Calculated properties

Experimentally, NbTe2 (C2/m) has a density of 7.6 g/cm³. Calculations on rhombohedral NbTe2 [#167] with rev-vdW-DF2 yield a density ρ of 6.86 g/cm3, a ΔE vs. competing phases of 44 meV per atom and a N(EF) of 0.27 per eV per atom.

Calculations on triclinic Pd13Si2 [#2] with r²SCAN yield a ΔEf of -0.30 eV/atom.

Calculations on cubic CdTe [#205] with r2SCAN+rVV10 yield an ionisation energy of a hydrogen-like donor of 4.0 meV, a donor Bohr radius of 123.8 Å and an ε_static (point-charge screening) of 14.5.

With HSE06, we obtain for orthorhombic RbCsS [#62] a computed direct band gap of 3.28 eV and a computed Eg (with SOC) of 3.27 eV.